Formula, Case, Functional, Remark, "d(C_ads–Ir_surf), shortest [Å]", "r_max(C–C), adsorbate-internal bonds [Å]"
star-C4 adsorbed on Ir(211), star-C4: three bare carbon atoms around a fourth, rev-vdW-DF2, the surface itself rearranges, 1.92, 1.48